Compound, Symmetry, Method, Result
Ca2MgBi2, "Ibam, orthorhombic", r2SCAN+rVV10, electron mass (along a) 0.43 m_e; electron mass (along c) 0.43 m_e; electron mass (along b) 1.5 m_e
KBOF2, "P2_1/c, monoclinic", r²SCAN, electron mass (at 5° from the normal to the bc plane) 0.59 m_e; electron mass (along b) 0.61 m_e; electron mass (at 5° from c) 0.62 m_e
Ba5(BO3)3Br, "C222_1, orthorhombic", r²SCAN, electron mass (along c) 0.59 m_e; electron mass (along b) 0.62 m_e; electron mass (along a) 0.68 m_e
Zn2(BO3)Cl, R-3c, r²SCAN, electron mass (in the ab plane) 0.51 m_e; electron mass (along c) 0.47 m_e
RbZn4(BO3)3, "P2/c, monoclinic", r²SCAN, electron mass (at 8° from [101]) 0.53 m_e; electron mass (across that direction) 0.46 m_e
C16H18N4O4, P-1, r2SCAN+rVV10, electron mass (at 7° from a) 1.3 m_e; electron mass (at 13° from the normal to the ac plane) 5.5 m_e
KIn3S5, "C2/m, monoclinic", r²SCAN, electron mass (along b) 0.21 m_e; electron mass (at 6° from c) 0.24 m_e; electron mass (at 6° from the normal to the bc plane) 0.34 m_e
Li7UO6, R3, r2SCAN+U, electron mass (in the ab plane) 5.6 m_e; electron mass (along c) 2.7 m_e